{"formula": "ZrSi2/AlSb(001) contact", "xc": "r2SCAN with HSE06 band edges", "remark": "this method failed a lab check: a barrier's change between two contacts on one III–V crystal; this method failed a lab check: a barrier's change between two nitrides or other such compounds on Si or Ge", "electron barrier [eV]": 0.674, "hole barrier [eV]": 0.897}
{"formula": "tetragonal Ba2HfS4(001)/cubic BaTe(100) stack", "xc": "r2SCAN+rVV10", "work of separation [J/m²]": 0.880, "shortest distance across [Å]": 3.09, "interface dipole [eV]": -0.643}
{"formula": "Fm-3m HfO2(111) on Fd-3m C(110), fit 2", "xc": "r2SCAN+rVV10", "shortest distance across [Å]": 1.42}
{"formula": "Pnma GdScO3(110) on P63/mmc WS2(0001)", "xc": "r2SCAN+rVV10", "work of separation [J/m²]": 0.410, "shortest distance across [Å]": 2.99, "interface dipole [eV]": -0.306}
{"formula": "BaCu2O2", "sg": "I4_1/amd", "case": "(110)-oriented surface", "xc": "r²SCAN", "surface energy [J/m²]": 0.8}
{"formula": "Th3P4-type Th3Sb4(110)/cubic Si(110) stack", "xc": "r2SCAN+rVV10", "work of separation [J/m²]": 1.71, "shortest distance across [Å]": 2.52, "interface dipole [eV]": -0.664}
{"formula": "cubic ZnSe(110) on top of orthorhombic Ag2GeO3(001)", "xc": "r2SCAN+rVV10 with HSE06 band edges", "valence offset (film less substrate) [eV]": -0.109, "conduction offset (film less substrate) [eV]": 0.994}
{"formula": "P63/mmc Co(0001) on R3m GeTe(11-20)", "xc": "r2SCAN+rVV10", "remark": "this method failed a lab check: work of separation", "work of separation [J/m²]": 1.83}
{"formula": "monoclinic TaAs2(100)/tetragonal ZnGeP2(110) stack", "xc": "r2SCAN+rVV10", "shortest distance across [Å]": 2.39, "interface dipole [eV]": 0.244}
{"formula": "cubic K2Se(111)/cubic CdTe(110) stack", "xc": "r2SCAN+rVV10", "work of separation [J/m²]": 0.163, "shortest distance across [Å]": 3.41, "interface dipole [eV]": -0.851}
{"formula": "NbRuTe4 homobilayer", "xc": "r2SCAN+rVV10", "normal stiffness [GPa/nm]": 52.0, "shear stiffness [GPa/nm]": 23.2, "gap between the layers' outermost nuclei [Å]": 2.63}
{"formula": "PbTiO3/LaAlxGa1−xO3 (x = 0.5) heterojunction grown on K0.5Ag0.5Ta0.75Sb0.25O3(001)", "xc": "a dielectric-dependent hybrid + spin-orbit coupling", "hole barrier from the first layer into the second [eV]": 1.09, "calculated first layer's gap [eV]": 2.44, "calculated second layer's gap [eV]": 5.49}